Calculated properties

[ωB97M-V//ωB97X-D3(BJ)] product complex of the gas-phase protolysis InCp + HBr → InBr + CpH, singlet spin state (remark: not checked against measurements): relative enthalpy ΔH at 298 K (isolated reactants taken as zero) = -75.1 kJ/mol
[PBE0-D3(BJ)//ωB97X-D3(BJ)] reactant complex of the gas-phase ligand exchange Hf(N(CH3)2)3Cp + SiH2Cl2 → Hf(N(CH3)2)2CpCl + SiH2ClN(CH3)2, singlet spin state (remark: not checked against measurements): relative enthalpy ΔH at 298 K (isolated reactants taken as zero) = -35.5 kJ/mol
[ωB97M-V//ωB97X-D3(BJ)] reactant complex of the gas-phase oxidative addition NbHCp2 + Si2H6 → NbH(SiH3)2Cp2, triplet electronic state (remark: not checked against measurements): relative enthalpy ΔH at 298 K (isolated reactants taken as zero) = -13.9 kJ/mol
[ωB97M-V//ωB97X-D3(BJ)] bound adduct of Sc(N(CH3)2)3 and Cl that precedes the gas-phase abstraction to Sc(CH3NCH2)(N(CH3)2)2 + HCl, spin doublet (remark: not checked against measurements): relative enthalpy ΔH at 298 K (isolated reactants taken as zero) = -305.5 kJ/mol
[PBE0-D3(BJ)//ωB97X-D3(BJ)] the reactant complex of the gas-phase protolysis MoCl5 + CH3C(O)OH → Mo(CH3C(O)O)Cl4 + HCl, doublet (remark: not checked against measurements): relative enthalpy ΔH at 298 K (isolated reactants taken as zero) = -79.8 kJ/mol
[PBE0-D3(BJ)//ωB97X-D3(BJ)] complex between the products Ru(OH)3F2 and HF of the gas-phase Ru(OH)2F3 + H2O protolysis, spin doublet (remark: not checked against measurements): relative enthalpy ΔH at 298 K (isolated reactants taken as zero) = -79.7 kJ/mol
[PW6B95-D3(BJ)//ωB97X-D3(BJ)] product complex of the gas-phase abstraction Ni(Me-amd)2 + OH → Ni(CH3NC(CH3)NCH2)(Me-amd) + H2O, doublet; Me-amd: N,N'-dimethylacetamidinate (remark: not checked against measurements): relative enthalpy ΔH at 298 K (isolated reactants taken as zero) = -172.3 kJ/mol
[ωB97M-V//ωB97X-D3(BJ)] reaction intermediate of Rh(CH2CHCH2)(CO)2 + SiCl(CH3)3 → RhCl(CO)2 + Si(CH2CHCH2)(CH3)3 (ligand exchange, gas phase), spin singlet, Rh-C retained and Rh-Cl formed, other reacting bonds absent (remark: not checked against measurements): relative enthalpy ΔH at 298 K (isolated reactants taken as zero) = 50.2 kJ/mol
[ωB97M-V//ωB97X-D3(BJ)] product complex of the gas-phase ligand exchange Rh(Me-amd)(CO)2 + GeH4 → RhH(CO)2 + GeH3N(C(CH3)(NCH3))(CH3), singlet; Me-amd: N,N'-dimethylacetamidinate (remark: not checked against measurements): relative enthalpy ΔH at 298 K (isolated reactants taken as zero) = -8.1 kJ/mol
[PBE0-D3(BJ)//ωB97X-D3(BJ)] product complex of the gas-phase ligand exchange Ru(acac)2(CO)2 + Al(CH3)2Cl → Ru(acac)Cl(CO)2 + Al(acac)(CH3)2, singlet; acac: acetylacetonate (remark: not checked against measurements): relative enthalpy ΔH at 298 K (isolated reactants taken as zero) = -104.2 kJ/mol
[PBE0-D3(BJ)//ωB97X-D3(BJ)] pre-reaction complex of the gas-phase protolysis Sc(NH2)Br2 + NH3 → Sc(NH2)2Br + HBr, singlet spin state (remark: not checked against measurements): relative enthalpy ΔH at 298 K (isolated reactants taken as zero) = -135.9 kJ/mol
[PW6B95-D3(BJ)//ωB97X-D3(BJ)] intermediate of the gas-phase addition Ta((CH3)3CN)(N(CH3)2)3 + BCl3 → Ta(BCl2NC(CH3)3)(N(CH3)2)3Cl, singlet state, old and new bonds both present (remark: not checked against measurements): relative enthalpy ΔH at 298 K (isolated reactants taken as zero) = -151.4 kJ/mol